First-principles data

r²SCAN predicts that Sr<sub>2</sub>Cu<sub>2</sub>SbP in P-6m2, #187 has a density of states at the Fermi level of 0.10 per eV per atom.
r²SCAN gives MoRhPt<sub>3</sub> in Cm, #8 a density of states at the Fermi level of 0.74 per eV per atom.
r²SCAN gives Hf<sub>3</sub>Si in I4/mmm, #139 a density of states at the Fermi level of 0.51 per eV per atom.
r2SCAN+rVV10 gives CrHf<sub>3</sub>Te<sub>8</sub> in R-3m, #166 a density of states at the Fermi level of 0.23 per eV per atom.
r²SCAN gives Cu4AuZn in P21/m a density of states at the Fermi level of 0.27 per eV per atom.
r²SCAN predicts that Sc<sub>2</sub>V<sub>4</sub>Zn<sub>3</sub>C<sub>3</sub> in C2/c, #15 has a density of states at the Fermi level of 0.53 per eV per atom.
r²SCAN predicts that Mn<sub>2</sub>IrSi in I-4m2, #119 has a density of states at the Fermi level of 0.46 per eV per atom.
r²SCAN gives Y<sub>5</sub>Ga<sub>2</sub>Te in I4/mcm, #140 a density of states at the Fermi level of 0.70 per eV per atom.
r²SCAN gives Ta5VW6 in Immm a density of states at the Fermi level of 0.78 per eV per atom.
r²SCAN predicts that Pd<sub>2</sub>RuTe<sub>2</sub> in Ibam, #72 has a density of states at the Fermi level of 0.47 per eV per atom.
r2SCAN+rVV10 predicts that Ca2RhBi2 in C2/m has a density of states at the Fermi level of 0.58 per eV per atom.
r²SCAN gives Ba3PdTe2O9 in P-3m1 a density of states at the Fermi level of 0.030 per eV per atom.
r²SCAN predicts that SrCu<sub>4</sub>Ga<sub>4</sub> in I4/m, #87 has a density of states at the Fermi level of 0.17 per eV per atom.
r²SCAN gives Ni<sub>2</sub>Se<sub>3</sub> in P-31c, #163 a density of states at the Fermi level of 0.43 per eV per atom.
r²SCAN gives BaAu<sub>2</sub>Sn in R-3m, #166 a density of states at the Fermi level of 0.35 per eV per atom.
r²SCAN gives HfZrFeCu in F-43m a density of states at the Fermi level of 0.70 per eV per atom.
r²SCAN predicts that Sc4GaAlO in Cmcm has a density of states at the Fermi level of 0.20 per eV per atom.
r²SCAN gives LaYAl<sub>2</sub> in Imm2, #44 a density of states at the Fermi level of 0.46 per eV per atom.
r2SCAN+rVV10 gives Ba<sub>2</sub>BiSbTe<sub>5</sub> in Cmc2<sub>1</sub>, #36 a density of states at the Fermi level of 0.077 per eV per atom.
r²SCAN gives Ba4Au3Ge in Pmm2 a density of states at the Fermi level of 0.60 per eV per atom.
r²SCAN gives CuAg<sub>4</sub>Au<sub>4</sub> in I4/mmm, #139 a density of states at the Fermi level of 0.27 per eV per atom.
r²SCAN gives Ba<sub>2</sub>Pd<sub>2</sub>Sn in Immm, #71 a density of states at the Fermi level of 0.55 per eV per atom.
r2SCAN+rVV10 predicts that Ti<sub>2</sub>Te<sub>3</sub>Se in Pm, #6 has a density of states at the Fermi level of 0.34 per eV per atom.
r²SCAN predicts that Y<sub>2</sub>Pt<sub>4</sub>Ga<sub>3</sub>Si in P-4m2, #115 has a density of states at the Fermi level of 0.29 per eV per atom.